Calculated properties

Formula & Case & Functional & Remark & Result & measured \\
\hline
YNi/SiGe(001) stack & - & r²SCAN with HSE06 band edges & this method failed its lab check & electron barrier 0.54 eV; hole barrier 0.50 eV & - \\
hexagonal NbN(10$\bar{1}$1) on hexagonal CdS(10$\bar{1}$0) & - & r²SCAN+rVV10 with HSE06 band edges & this method failed a lab check: a barrier's change between two metals on one substrate & electron barrier 0.09 eV; hole barrier 2.11 eV & - \\
Cl as an interstitial at the interface of GaAs on Ge(001) & 1.55×10¹⁴ per cm² & r2SCAN & another sort of site lies lower & segregation energy (from the interior of Ge) -0.19 eV & - \\
P63/mmc Hf(0001) on P-3m1 HfS2(0001) & - & r²SCAN+rVV10 & - & shortest distance across 2.45 Å; interface dipole -0.51 eV & - \\
cubic Sc$_{2}$O$_{3}$(100)/orthorhombic Sr$_{3}$GeO(010) & - & r²SCAN+rVV10 & - & shortest distance across 1.96 Å & - \\
orthorhombic Si$_{2}$N$_{2}$O(110)/orthorhombic AlGaN$_{2}$(010) [wurtzite (10-10)] & - & r²SCAN+rVV10 & - & work of separation 1.74 J/m²; shortest distance across 1.77 Å; interface dipole 0.60 eV & - \\
PdS$_{2}$ monolayer/AuIn$_{2}$(111) & - & r²SCAN+rVV10 with HSE06 band edges & this method failed a lab check: a barrier's change between two contacts, against spectra & electron barrier 0.469 eV; hole barrier 1.768 eV & - \\
MoSi$_{2}$N$_{4}$ monolayer/Co(10$\bar{1}$0) & - & r²SCAN+rVV10 with HSE06 band edges & this method failed a lab check: a barrier's change between two contacts, against spectra & electron barrier 0.053 eV; hole barrier 2.324 eV & - \\
amorphous SiO2/largely crystalline HfO2 with an oxide layer of 50% Lu and 50% Sc & - & r²SCAN with HSE06's opening & a learned potential made the glass & theoretical slab gap 4.884 eV & - \\
interface of AlP with GaP (substrate: GaP(001)) & - & HSE06 + SOC & - & electron barrier from the first layer into the second 0.612 eV; hole barrier from the first layer into the second -0.598 eV; theoretical first layer's gap 2.204 eV; theoretical second layer's gap 2.218 eV & the interface of AlP with GaP (zincblende): valence band offset = 0.55 eV (GaP's edge is the higher) \\
tetragonal Ti$_{5}$Si$_{4}$(101)/cubic Li$_{3}$Sb(110) & - & r²SCAN+rVV10 & this method failed a lab check: work of separation & work of separation 1.57 J/m² & - \\
B$_{2}$Hf$_{2}$O$_{7}$/4H-SiC & - & r2SCAN & a learned potential made the glass & insulator density 5.603 g/cm³; insulator's optical permittivity 3.046 & - \\
AlCd on amorphous HfO2 & - & r²SCAN with HSE06 band edges & a learned potential made the glass; doubtful & hole barrier 4.414 eV & - \\
C49 ZrSi$_{2}$(010)/cubic SrTe(100) & - & r²SCAN+rVV10 & this method failed a lab check: work of separation & work of separation 0.85 J/m² & - \\
crystalline WYC$_{2}$/ZrO$_{2}$ & - & r²SCAN with HSE06 band edges & a learned potential made the glass; doubtful & hole barrier 4.252 eV & - \\
V$_{4}$As$_{3}$/c-BN(110) stack & - & r2SCAN & - & interface energy 3.67 J/m² & - \\
Fm-3m Ag(110) on Pnma MoO3(100) & - & r²SCAN+rVV10 with HSE06 band edges & this method failed a lab check: a barrier's change between two metals on one substrate & electron barrier 0.27 eV; hole barrier 2.93 eV & - \\
monoclinic ScAl$_{3}$N$_{4}$(010) [wurtzite (11-20)]/orthorhombic Si$_{2}$N$_{2}$O(100) stack & - & r²SCAN+rVV10 with HSE06 band edges & - & valence offset (film less substrate) 1.25 eV; conduction offset (film less substrate) -0.36 eV & - \\
HfGa3 on 3C-SiC(110) & - & r²SCAN with HSE06 band edges & this method failed its lab check & electron barrier 0.69 eV; hole barrier 1.54 eV & - \\
S_Ge or S_Si at the Si$_{0.5}$Ge$_{0.5}$/Si(111) interface & 1.95×10¹⁴ per cm² & HSE06 & the alloy is an ordered stand-in & segregation energy (from the interior of Si) -0.08 eV; segregation energy (from the interior of Si0.5Ge0.5) -0.17 eV; partition energy (inside Si0.5Ge0.5 less inside Si) 0.09 eV & - \\
ε-GaSe(0001)/orthorhombic CsS(010) & - & r²SCAN+rVV10 & - & work of separation 0.22 J/m²; shortest distance across 3.30 Å; interface dipole 0.64 eV & - \\
tetragonal InGaSb$_{2}$(001) [zincblende (100)]/tetragonal ZnGa$_{2}$Te$_{4}$(001) & - & r²SCAN+rVV10 & - & work of separation 1.24 J/m²; shortest distance across 2.59 Å; interface dipole -0.44 eV & - \\
N in place of Ge at the interface of NiGe(001) on Ge(001) & 1.03×10¹⁴ per cm² & r2SCAN & another sort of site lies lower; the contact is strongly strained; the reference site may not be converged; an idealized interface; this method failed its lab check & segregation energy (from the interior of Ge) -1.88 eV; segregation energy (from the interior of NiGe) -2.20 eV; partition energy (inside NiGe less inside Ge) 0.32 eV & - \\
Hf$_{0.7}$B$_{0.3}$O$_{1.85}$/GaN & - & r²SCAN with hybrid band edges & a learned potential made the glass; this method failed a lab check: barrier for electrons & electron barrier 2.533 eV & - \\